First-principles data

formula & symmetry & case & theory & remark & result \\
\hline
isolated chlorine adatom on the clean (0001) face of alpha-phase Al2O3 & - & - & GGA-PBEsol & the same calculation in r2SCAN+rVV10 missed its lab check on barriers & lowest-barrier direction's hop activation energy 1.115 eV \\
the bcc W(110) / CsCl-type RuSi(110) junction & - & listed from the bottom up, matched at 11:6 surface cells, strained by up to 2.1%, each crystal's close-packed rows turned from the last one's by 9° & r²SCAN + Landauer transport & this method missed its lab check on sharp joins of pure metals; an idealized interface & areal resistance 4.50 fΩ m²; electron reflection coefficient R (mean), bottom W side incidence 81.8 %; R̄ (incident from the upper RuSi) 57.8 %; ballistic Landauer conductance per unit area 0.1551 ×10¹⁵ S/m² \\
adsorbed CHC on the Al/Ru-terminated (110) surface of RuAl & - & lateral cell area: 1.01 nm² & rev-vdW-DF2 & - & work function at a coverage of 1.0 per nm² 4.85 eV; Δq_Bader per adsorbate (mean, negative for electron gain) at 1.0 nm⁻² -1.44 e; work function at a coverage of 2.0 per nm² 4.80 eV; Δq_Bader per adsorbate (mean, negative for electron gain) at 2.0 nm⁻² -1.45 e; work function at a coverage of 3.0 per nm² 4.76 eV; Δq_Bader per adsorbate (mean, negative for electron gain) at 3.0 nm⁻² -1.46 e \\
Al-substituted rutile TiO2 (8-f.u. supercell, 2 Al_Ti, 1 oxygen vacancy) & - & lowest-energy config. found, (100) film, ε_biaxial = -2%, SG P1, ideal rutile a, b, c axes & r²SCAN+rVV10 & not checked against measurements & a-axis lattice constant 4.642 angstrom; unit-cell edge length b 4.444 angstrom; length of lattice vector c 2.895 angstrom; formula unit volume Vfu 29.84 Å³; maximum lattice angle deviation from 90° 1.6 ° \\
bond scission in SiCl2* yielding SiCl* + Cl* on TiSi2(111) (Strukturbericht C54, Si-terminated, 17.6 preadsorbed Si* per nm²) & - & lateral cell area: 1.36 nm² & harmonic transition-state theory on r²SCAN+rVV10//rev-vdW-DF2 & the same calculation in rev-vdW-DF2 missed its lab check on clean surfaces' barriers; the layer has a lower arrangement that the search missed; the surface itself rearranges; the layer rearranges into a lower form than its reference; the search may have missed a lower arrangement of the layer & log10 of the fraction of gas-phase collisions with the surface that lead to reaction at 300 °C 0.0 \\
clean TiN (100) facet & - & reaction Mo(C6H6)2 → C12H11Mo* + H* (by C-H scission, on the surface's metal atoms) at a full inhibitor layer of aniline (bound by aniline → C6H6N* + ½ H2; 4.5 per nm²), slab cell with a surface area of 1.78 nm² & r²SCAN+rVV10 & not checked against measurements; a spectator ligand has slipped on or left its metal; a structure isn't fully relaxed; other bonds change too & energy of the adsorbed products relative to the separated reactants 3.40 eV \\
α-quartz SiO2(0001) with 9.7 F per nm² & - & etch step (*O)SiF3 + HCl(g) → *OH + SiClF3(g) (HCl breaking the last Si-O back bond; once the site has reacted with 1 HF), 1.44 nm² cell & RPBE//r²SCAN+rVV10 & r2SCAN+rVV10 missed its lab check on barriers; a higher saddle may lie on the way & activation barrier relative to the adsorbed reactants 2.09 eV; energy of the transition state with respect to the infinitely separated reactants 2.17 eV; ΔE‡_rev (adsorbed products → TS) 2.21 eV; effective activation energy Ea,eff (largest rise from any state to any subsequent state, desorption included) 2.17 eV \\
Cu & Fm-3m & in uniaxial strain normal to (100), lateral lattice held & RPBE & not checked against measurements; in r2SCAN an instability sets in before the peak & theoretical strength σth without Poisson contraction (uniaxial strain, first Cauchy stress peak) 20.7 GPa; engineering tensile strain at peak stress 33 % \\
monoclinic HfO2 & - & Y–H complex (Y(Hf)–H(i)), C1 geometry, q = 0 & RPBE at r²SCAN's lattice & - & H-O bond distance at the defect site 0.982 angstrom; d(H···O) from the defect H to the closest acceptor it faces 1.901 angstrom \\
gas-phase ligand exchange SiCl4 + Al(N(CH3)2)3 → SiCl3N(CH3)2 + Al(N(CH3)2)2Cl & - & - & PW6B95-D3(BJ)//ωB97X-D3(BJ) & not checked against measurements & enthalpy change of the reaction at 298 K -71.2 kJ/mol \\
SiI3OH adsorbed on Si-terminated Mo5Si3(110) & - & - & rev-vdW-DF2 & this method missed its lab check & binding energy to the surface (negative if bound) -1.02 eV; formation energy (gas-phase reference states: H2O, SiH4, HI, H2) -3.83 eV \\
single-layer SnS sheet with the SnS-type lattice & - & +4% zigzag strain, transverse lattice parameter fixed, optimized from a polar starting geometry & DFT-LDA & not checked against measurements; the polar form is unstable; another form is lower than the polar one & VB edge position relative to E_vac on the upper side -4.680 eV; EC − E_vac,top -3.685 eV \\
CSi & P6_3mc & bismuth occupying the silicon site at a single Shockley fault with (3,1) stacking on the (0001) plane, 4H polytype, Zhdanov symbol read towards the Si-terminated face, charge state q = +1 & HSE06 on r²SCAN geometries (VASP) & not checked against measurements; uncertain by about 0.005 eV from the potential step across the fault & segregation energy (on the site nearest the fault plane, negative if bound, from the bulk's hexagonal site, from the side of the polar fault on which the guest's energy is lower) 0.076 eV; segregation energy (on the lowest site near the fault, negative if bound, from the bulk's hexagonal site, from the side of the polar fault on which the guest's energy is lower) 0.077 eV \\
gas-phase dissociation SnMe3(Me-amd)⁺ → SnMe2(Me-amd) + CH3⁺ & - & Me-amd: N,N'-dimethylacetamidinato & ωB97M-V//ωB97X-D3(BJ) & not checked against measurements & 0 K dissociation energy 5.55 eV \\
Al2Ti & Cmmm & random vacancies on the Al sublattice, 6.2 defects per 100 lattice sites, i.e. 9% of the Al sublattice & r²SCAN on PBEsol geometries & - & estimated relative weight of Ti states in the Fermi-level PDOS 92 %; estimated relative weight of Al states in the Fermi-level PDOS 8 % \\
a shorted capacitor of wurtzite Al0.67Sc0.33N (0001) between B-ended TiB2(0001) electrodes & - & 8 cation planes thick, ordered alloy with zigzag chains of the rarer cation, AlB2-type TiB2 strained to fit the film, abrupt single-domain model & r²SCAN+rVV10 & not checked against measurements & mean out-of-plane polar cation–anion off-centring in the bulk material 0.50 angstrom \\
H3O⁺-mediated Si–N bond hydrolysis in Si(NH2)3–NHBH2 (SiBN cluster model) in aqueous solution & - & explicit solvation by 3 further H2O, 1 mol dm⁻³ etchant, by an associative mechanism & LC-ωPBE-D3(BJ)/SMD//B3LYP-D4 & this method missed its lab check; the change with temperature is unreliable; probably overstates the barrier, as another protonated group would leave first; ωB97M-V's Si-N barriers are far below those from measured etch rates & common logarithm of the transition-state theory (TST) rate per bond per second in 1 molar etchant at 80 °C -4.2; common logarithm of the transition-state theory (TST) rate per bond per second in 1 molar etchant at 160 °C -1.1 \\
c-In2O3 & - & Ti at the In position, charge +1, on the In site with 6 O at 2.13 to 2.23 Å, atom: O with 1 Ti at 1.97 Å and 3 In at 2.22 to 2.32 Å, 2.0 Å from the defect & PBEsol ΔSCF on r²SCAN geometries & such values missed their lab check & O 1s BE shift vs. pristine crystal 0.38 eV \\
initially clean Pt(111) after adsorption of 22.5 H atoms per nm² & - & removal of one surface atom as PtH3(g), A = 0.80 nm² per surface cell & RPBE//r²SCAN+rVV10 & not checked against measurements; a rebuilt layer, which a real surface needn't reach; an upper bound & lowest-energy removal cost among the sites examined, any ligands taken off the surface 2.72 eV \\
wet-etch step in which aqueous HF2⁻ breaks the Si-H bond of SiGe (modeled as the cluster SiH(GeH3)2-H) & - & explicit solvation by 3 further H2O, 1 mol dm⁻³ etchant, by an associative mechanism & LC-ωPBE-D3(BJ)/SMD//B3LYP-D4 & this method missed its lab check & ΔG(separated reactants → reactant complex) at 25 °C 30.1 kJ/mol; ΔG of TS1 for Si-F bond formation at 25 °C with respect to the separate reactants 68.5 kJ/mol; free energy of the adduct intermediate relative to the isolated reactants at 25 °C 66.6 kJ/mol; free energy of the second transition state (Si–H bond breaking and hydrogen transfer) with respect to the isolated reactants at 25 °C 85.7 kJ/mol; ΔG of the product complex vs. separated reactants (25 °C) -33.8 kJ/mol \\
a-InGaZnO4 at a low density of 5.53 g/cm³ & - & H atom (neighbours Ga at 1.72 Å (which has 3 O), Zn at 1.79 Å (3 O); nearest O at 2.72 and 2.74 Å) at an O vacancy holding one H (charge -1; as H on metal; the missing O was bonded to 2 In, 1 Ga and 1 Zn; nearest metals Zn at 1.9 Å, Ga at 2.0 Å, In at 2.6 Å, In at 2.8 Å and Ga at 3.2 Å) & HSE06 on r²SCAN geometries & such values missed their lab check, which had only other elements; a learned potential made the glass; metals trap two of the electrons, and in HSE06 such forms are almost never as stable as charge +1 & quadrupolar coupling C_Q(²H) 0.074 MHz; quadrupole asymmetry parameter η 0.06 \\
two-atom system of uncharged Sr and Nb in free space & - & lowest electronic state found, relative to the separated-atom limit & scalar-relativistic LDA & not checked against measurements & V(r = 2.2 Å) -0.387 eV; V(r = 2.4 Å) -1.164 eV; V(r = 2.6 Å) -1.522 eV \\
the reaction Ru(CH3)Cp(CO)2(g) + 3 N2H4(g) → Ru(s) + 6 HCN(g) + 2 CO(g) + 7 H2(g) & - & - & r²SCAN+rVV10//rev-vdW-DF2 & this method missed its lab check, putting depositions too far uphill & reaction energy (electronic) 9.71 eV; reaction Gibbs energy at 200 °C with all gaseous species at partial pressures of 1 bar 0.39 eV; reaction Gibbs energy at 300 °C with all gaseous species at partial pressures of 1 bar -1.13 eV; reaction Gibbs energy at 400 °C with all gaseous species at partial pressures of 1 bar -2.68 eV \\
Pca21-phase HfO2 doped with 6.25% Al and 6.25% Sc (cation-site basis) and containing 3.12% compensating O vacancies (O-site basis) & - & 0 GPa, Hf28Al2Sc2O62 quasirandom supercell, single configuration, single domain, 1-axis on the long axis, 3-axis on the polarization vector as defined from cubic fluorite & r²SCAN+rVV10 & not checked against measurements & elastic tensor component C11 311 GPa; elastic tensor component C22 393 GPa; elastic tensor component C33 401 GPa; elastic tensor component C23 137 GPa; elastic tensor component C13 84 GPa; elastic tensor component C12 125 GPa \\